DFT results

formula  symmetry  case  measured  method  remark  result
AlN  Pm-3n  -  AlN (2H, P63mc): band gap = 6.2 eV (direct)  HSE  -  theoretical band gap 3.95 eV
In$_{2}$Zr$_{6}$N$_{3}$S$_{6}$  R-3, no. 148  -  -  r²SCAN  -  density 4.92 g/cm³; energy above competing phases 107 meV/atom; cohesive energy 5.76 eV/atom; states at Fermi level 0.22 per eV per atom
Pt$_{2}$Ge  P-3, no. 147  -  -  r²SCAN  -  shear modulus 46 GPa; Young's modulus 127 GPa
BaSn3O4  P-62c  -  -  HSE  -  theoretical band gap 2.56 eV
KNi10Ge5  P4/m  -  -  r²SCAN  -  bulk modulus 64 GPa
Ca$_{5}$Pd$_{2}$As  I4/mcm, no. 140  -  -  r²SCAN  -  shear modulus 20 GPa; Young's modulus 52 GPa
Zn$_{2}$BeS$_{3}$ (010)  Cc, no. 9  -  -  r2SCAN+rVV10  -  surface energy 0.68 J/m²
Hg  P4/mmm, no. 123  -  -  r²SCAN  -  formation energy 0.01 eV per atom
wadsleyite-type Mn$_{2}$GeO$_{4}$ (130)  -  -  -  r2SCAN+U  may be polar  surface energy 1.14 J/m²
IrSn$_{2}$ (311)  Cmce, no. 64  -  -  r²SCAN  -  work function 4.50 eV
Mg2PdO4  Imma  -  -  r2SCAN+rVV10  -  shear modulus 63 GPa; Young's modulus 167 GPa
Sc4Se5S  C2/m  -  -  HSE  -  magnetic moment 0.00 μB per atom
CaSnSe$_{2}$  Cmcm, no. 63  -  -  optB86b-vdW  -  volume 26.4 Å³ per atom
Mg$_{25}$Te$_{2}$S$_{23}$  Immm, no. 71  -  -  r²SCAN  -  magnetic moment 0.00 μB per atom
Ti$_{4}$Os$_{5}$Ge (111)  P2$_{1}$/m, no. 11  -  -  r²SCAN  -  surface energy 3.11 J/m²
Gd$_{2}$V$_{2}$O$_{2}$Se$_{3}$  P6$_{3}$/mmc, no. 194  double counting: following, kelvin: 600  -  r2SCAN+DMFT at 600 K  -  magnetic ions' share of the states at the poorer edge of the gap by DMFT, taken as 0 if there is no gap or a wide band sets it 65 %
Sr10Sb2Te7  R-3m  neutral Te vacancy, Te-rich  -  r2SCAN+rVV10  -  formation energy 4.35 eV
CeHf$_{2}$O$_{6}$  Pbcn, no. 60  -  -  PBE0  -  theoretical least direct gap 4.58 eV; density 8.60 g/cm³; energy above competing phases 43 meV/atom
NiIn$_{16}$Sn$_{16}$O$_{55}$  P-43m, no. 215  -  -  r²SCAN  -  volume 12.3 Å³ per atom
Cr2AlC MAX phase  P63/mmc  -  -  r²SCAN  -  volume 11.3 Å³ per atom
Sr$_{7}$W$_{5}$O$_{22}$  P-1, no. 2  -  -  HSE  -  theoretical band gap 4.10 eV
BaO6SnTaTl  F-43m, no. 216  -  -  a calculation of effective masses (r2SCAN on HSE06's structure, without spin-orbit coupling)  -  distance from the electrons' edge to the other spin's 0.00 eV; electrons' distance to the next band at their edge 0.82 eV; holes' least distance to the next band, among the states near their edge 1.14 eV; hole mass in the lightest direction 1.15 mₑ; hole mass in the heaviest direction 1.15 mₑ; distance from the holes' edge to the other spin's 0.00 eV
Hf$_{2}$Te$_{3}$  I-4m2, no. 119  -  -  rev-vdW-DF2  -  magnetic moment 0.00 μB per atom
MgHg$_{4}$S$_{5}$  I-4m2, no. 119  S-site P (PS)  -  r2SCAN+rVV10, against HSE06's band edges  -  defect's deepest level, from the nearer band edge 0.47 eV; defect's donor level, below the conduction-band bottom 0.47 eV; defect's acceptor level, above the valence-band top 0.49 eV
Ba3SrSn4O12  Pmmm  -  -  r2SCANh  -  volume 13.8 Å³ per atom
Pb$_{2}$Mn$_{5}$O$_{12}$  P-1, no. 2  -  -  r2SCAN+rVV10  -  volume 12.9 Å³ per atom
Sn$_{3}$Se  Pmm2, no. 25  -  -  r2SCAN+rVV10  -  formation energy -0.16 eV per atom
argyrodite Ag$_{7}$PSe$_{6}$  -  -  -  r²SCAN  -  density 6.59 g/cm³; energy above competing phases -19 meV/atom; cohesive energy 2.93 eV/atom
NbWO$_{4}$ (111)  Pbcn, no. 60  -  -  r²SCAN  -  surface energy 1.19 J/m²
BaMn$_{2}$P$_{2}$  I4/mmm, no. 139  -  -  r²SCAN  -  magnetic moment 0.00 μB per atom
MgSi$_{30}$As$_{34}$  C2/m, no. 12  -  -  r2SCAN+rVV10  -  magnetic moment 0.00 μB per atom
LuZn8Co15S32  R3m  -  -  HSE  -  theoretical band gap 1.58 eV